Computed values

With r2SCAN, we obtain for La5Rh3Al2 (I213) a density of states at the Fermi level of 0.98 per eV per atom.
With r2SCAN, we obtain for intermetallic Sc2Mg2Au3 (No. 166) a density of states at the Fermi level of 0.58 per eV per atom.
With r2SCAN, we obtain for intermetallic ScCu3 (No. 223) a density of states at the Fermi level of 0.047 per eV per atom.
Calculations on YCuGa6 (P4/mmm) with r2SCAN yield a density of states at the Fermi level of 0.17 per eV per atom.
With r2SCAN, we obtain for intermetallic Zr2Ir3Ga9 (No. 63) a density of states at the Fermi level of 0.14 per eV per atom.
Calculations on intermetallic Ti2Zn2Al (No. 65) with r2SCAN yield a density of states at the Fermi level of 0.46 per eV per atom.
Calculations on intermetallic ScMg4Pt5 (No. 123) with r2SCAN yield a density of states at the Fermi level of 0.27 per eV per atom.
With r²SCAN+rVV10, we obtain for Tb5Sb3 (P63/mcm) a density of states at the Fermi level of 0.68 per eV per atom.
With r²SCAN+rVV10, we obtain for Ti2Te3 (titanium telluride) (No. 2) a density of states at the Fermi level of 0.35 per eV per atom.
Calculations on intermetallic SmZn3 (No. 62) with r2SCAN yield a density of states at the Fermi level of 0.48 per eV per atom.
Calculations on intermetallic Y2RuAg (No. 225) with r2SCAN yield a density of states at the Fermi level of 0.54 per eV per atom.
With r²SCAN+rVV10, we obtain for NiZrSnSe3 (Cmcm) a density of states at the Fermi level of 0.11 per eV per atom.